Computed values

formula	case	theory	remark	vacancy binding energy, Eb, with a neighbouring Hf vacancy (positive if attractive) [eV]
Pd substituting for Hf in amorphous Hf₄₁Si₁₁N₄₈	average over sites	DFT-r2SCAN	not checked against measurements; a learned potential made the glass; some hops don't start from their lowest state; only 1 site gave a value; sites were chosen for an easy hop of the host's atom	-1.24
Ta substituting for Hf in amorphous Hf₄₁Si₁₁N₄₈	average over sites	RPBE on r²SCAN geometries	not checked against measurements; a learned potential made the glass; sites were chosen for an easy hop of the host's atom	-0.13